Computed values

Task: estimate the PBE result for HfZrMo$_4$ (#216) (-1% axial strain in the [001] direction).
Answer: D(E) averaged from about 0.2 eV below to about 0.2 eV above E$_F$ 0.547 states/eV per atom, strain energy 0.976 meV per atom and applied uniaxial stress (σ > 0 for tension) -1.589 GPa

Q: What does PBE give for rock-salt TaC (Fm-3m) (+0.75% biaxial strain in the (110) plane)?
A: The D(E) averaged from about 0.2 eV below to about 0.2 eV above E$_F$ is 0.309 states/eV per atom and the Fermi velocity averaged over the Fermi surface is 9.656 10⁵ m/s.

Q: What does PBE give for WMoN$_2$ (#194)?
A: The D(E) averaged from about 0.2 eV below to about 0.2 eV above E$_F$ is 0.362 states/eV per atom.

Task: estimate the PBE+SOC result for InGaNAs (P3m1).
Answer: D(E) averaged from about 0.2 eV below to about 0.2 eV above E$_F$ 0.329 states/eV per atom and Fermi velocity averaged over the Fermi surface 4.368 10⁵ m/s

Task: estimate the LDA (VWN) result for WSiC$_2$ (#156) ((0001) biaxial strain, ε = +2.25%).
Answer: D(E) averaged from about 0.2 eV below to about 0.2 eV above E$_F$ 0.251 states/eV per atom and Fermi velocity averaged over the Fermi surface 4.605 10⁵ m/s

Task: estimate the PBE result for Pd4SiGe3 (I4mm) (-1.6% uniaxial strain along [100]).
Answer: D(E) averaged from about 0.2 eV below to about 0.2 eV above E$_F$ 0.269 states/eV per atom, strain energy 2.400 meV per atom and applied uniaxial stress (σ > 0 for tension) -3.063 GPa

Task: estimate the r2SCAN result for Nb$_2$CSi (#166) (at a pressure of 10 GPa).
Answer: D(E) averaged from about 0.2 eV below to about 0.2 eV above E$_F$ 0.543 states/eV per atom and Fermi velocity averaged over the Fermi surface 4.578 10⁵ m/s

Q: What does RPBE give for Ru$_5$Pt$_3$Ag$_2$ (#65)?
A: The D(E) averaged from about 0.2 eV below to about 0.2 eV above E$_F$ is 1.449 states/eV per atom, the spin polarization near the Fermi level is -0.83 % and the highest spin magnetic moment among all atomic sites is 0.420 Bohr magnetons.